Calculated properties

## Ga2AlPAs2 (I-4m2), -2.4% biaxial strain in the (100) plane
r²SCAN+D3(BJ) results
hole conductivity effective mass (directional harmonic mean): 0.231 m_e
elastic strain energy: 14.35 meV per atom
average in-plane normal stress (+ tensile, − compressive): -4.432 GPa

## tetragonal beryllium selenide (BeSe) (P4_2/mnm, No. 136)
PBEsol results
hole conductivity effective mass (directional harmonic mean): 0.515 m_e

## hexagonal AlB2N3 (P6_3/mmc, No. 194), at 1.5 GPa
PBE+D3(BJ) results
hole conductivity effective mass (directional harmonic mean): 2.405 m_e

## HfSSe, ultrathin sheet, +3.2% uniaxial strain along a shortest lattice vector
r2SCAN results
hole conductivity effective mass (directional harmonic mean): 0.218 m_e

## monoclinic CdMgSSe (Cm, No. 8)
PBE results
hole conductivity effective mass (directional harmonic mean): 0.519 m_e

## 10H-ZnS (P63mc), +3% biaxial strain in the (10-10) plane
PBE results
hole conductivity effective mass (directional harmonic mean): 0.397 m_e
elastic strain energy: 13.57 meV per atom
average in-plane normal stress (+ tensile, − compressive): 3.524 GPa
experiment: unstrained ZnS (phase not stated): hole mass 0.59 m_e

## 10H-SiC (P3m1), -1% uniaxial strain along [1-100]
GFN1-xTB (tight binding) results
hole conductivity effective mass (directional harmonic mean): 0.999 m_e
elastic strain energy: 1.249 meV per atom
applied uniaxial stress (σ > 0 for tension): -3.545 GPa
experiment: unstrained SiC (α, hexagonal, P63mc): hole mass 1 m_e

## tetragonal CdO2Sn (P4mm, No. 99), at 3 GPa
PBE+D3(BJ) results
remark: doubtful: the gap is so narrow that the bands may be inverted
hole conductivity effective mass (directional harmonic mean): 0.641 m_e